DFT results

hexagonal Zr3PtCu2Al3(10-10) surface [P-62m], 17.0 Å film; r2SCAN+SOC; density of states within about 0.2 eV of the Fermi level: 0.559 states/eV per atom
monoclinic In3Ga2AlSb6 [P2], neutral oxygen in an interstitial position, 24-atom cell, from the pure elements; WC (remark: doubtful: it includes the strain energy of another functional's geometry); defect formation energy: -1.95 eV
Al3PAs2 [Pm], C substituting for P (site 1 of 2), 1 in 8; DFT (LDA) (remark: doubtful: it includes the strain energy of another functional's geometry); substitution energy: 2.57 eV
rhombohedral Na3LaCl6 [R-3]; PET-OMAD-S (machine-learned potential); volume: 28.3 Å³/atom
cubic Rb2NaCuF6 [Fm-3m]; DFT-PBEsol; Poisson's ratio (Hill average): 0.271; longitudinal speed of sound in a polycrystal: 4.321 km/s; transverse speed of sound in a polycrystal: 2.421 km/s; elastic Debye temperature: 327.1 K
PtPdV6Si2Ge2 [Pm]; DFT-HSE06; calculated band gap: 0.00 eV
trigonal LiLuSTe [P3m1], chlorine-for-tellurium substitution, 1 in 9; DFT-PBEsol; calculated widest gap near the Fermi level: 1.640 eV; calculated gap between filled and empty levels: 0.000 eV
orthorhombic Si3Ge2Sn [Pmm2], indium-for-tin substitution (site 1 of 2), 1 in 4; DFT-HSE06; calculated widest gap near the Fermi level: 0.409 eV; calculated gap between filled and empty levels: 0.000 eV
RhPoBr, neutral Po vacancy in a sheet, 36-atom cell, from the pure elements; DFT (LDA) (remark: doubtful: it includes the strain energy of another functional's geometry); defect formation energy: 2.81 eV
orthorhombic SrCaInN(001) surface [Cmcm], 4.9 Å film; r2SCAN+SOC (remark: doubtful: it includes the strain energy of another functional's geometry); surface energy: 0.62 J/m2
AuAg4, (001) slab, about 10 Å thick ({100} on the underlying cubic axes), with Li for the outermost Ag; DFT-PBEsol; mean distance to the nearest neighbour: 2.718 Å; distance from a replaced site to the nearest atom of the rest of the film: 2.685 Å
orthorhombic Mg3Ir2Cu(100) surface [Cmmm], 4.3 Å film; DFT (LDA); work function: 3.07 eV
In2Al3N5 [I-4m2], neutral N vacancy (site 3 of 3), 50-atom cell, from the pure elements; DFT-HSE06 (remark: doubtful: it includes the strain energy of another functional's geometry); defect formation energy: 3.36 eV
monoclinic Hf2ZrV2Se10 [C2/m]; vdW-DF2; density of states within about 0.4 eV of the Fermi level: 0.489 states/eV per atom; spin polarisation near the Fermi level: 69.85 %; largest spin moment on one atom: 1.348 μB
HfTi2Al2 [P4/mbm], (100) surface, 11.1 Å film; DFT-HSE06; density of states within about 0.2 eV of the Fermi level: 0.679 states/eV per atom
trigonal CoAuAgSn2(11-20) surface [P3m1], 6.5 Å film; PBEsol+DMFT; largest lasting moment of a d shell in the paramagnet: 0.770 μB; largest instantaneous moment of a d shell: 1.527 μB; mass enhancement of the quasiparticles: 1.965
hexagonal Ti4InBiN2(11-20) surface [P-6m2], 4.8 Å film; r2SCAN+SOC (remark: doubtful: it includes the strain energy of another functional's geometry); surface energy: 1.39 J/m2
hexagonal Zr6CuGa2 [P-62m]; PET-OMat-S (machine-learned potential) (remark: doubtful: it relaxed to a cell whose proportions differ from the given one's by over 8%); energy of formation: -0.33 eV/atom
NaLa2TlTe4 [P2/m]; mBEEF; calculated widest gap near the Fermi level: 1.597 eV; calculated gap between filled and empty levels: 1.597 eV
Ba2CdH6 [I4/mmm], neutral H vacancy (12-fold site), 45-atom cell; r2SCAN+rVV10; net spin moment of the cell: 1 μB; largest spin moment on one atom: 0.037 μB
tetragonal Mg12PtIn3 [P4/mmm], neutral indium self-interstitial, 32-atom cell, from the pure elements; DFT-r2SCAN; defect formation energy: 1.28 eV
Mg3HgTe4 [P-43m]; DFT-HSE06; calculated band gap: 1.98 eV
tetragonal NbAs (niobium monoarsenide) [I41md], cadmium-for-niobium substitution, 1 in 18; rev-vdW-DF2 (remark: doubtful: it includes the strain energy of another functional's geometry); substitution energy: 3.15 eV
tetragonal MnFe6Pt3Ni4 [P4mm]; DFT-PBEsol; bulk modulus: 210 GPa